r2SCAN meta-GGA gives SrRh2Cu (R3m) (remark: metallic, and in good metals electrons carry most of the heat) a K/G of 2.47, a v_l of 4.23 km s⁻¹, a transverse elastic wave velocity v_t of 2.17 km s⁻¹, a Debye velocity of 2.43 km s⁻¹, a T_Debye of 262 K and a minimum lattice thermal conductivity of 0.62 W/mK.
r2SCAN meta-GGA gives Ca2Au3InAl4 (P-4m2) (remark: metallic, and in good metals electrons carry most of the heat) a K/G of 2.82, a v_l of 4.11 km s⁻¹, a transverse elastic wave velocity v_t of 2.02 km s⁻¹, a Debye velocity of 2.26 km s⁻¹, a T_Debye of 245 K and a minimum lattice thermal conductivity of 0.60 W/mK.
r2SCAN meta-GGA gives NiUS3 (Pnma) a K/G of 2.08, a v_l of 4.30 km s⁻¹, a transverse elastic wave velocity v_t of 2.32 km s⁻¹, a Debye velocity of 2.59 km s⁻¹, a T_Debye of 291 K and a minimum lattice thermal conductivity of 0.71 W/mK.
r²SCAN+U gives Sr2TaVO6 (I4/m) a K/G of 1.80, a v_l of 6.69 km s⁻¹, a transverse elastic wave velocity v_t of 3.78 km s⁻¹, a Debye velocity of 4.20 km s⁻¹, a T_Debye of 540 K and a minimum lattice thermal conductivity of 1.5 W/mK.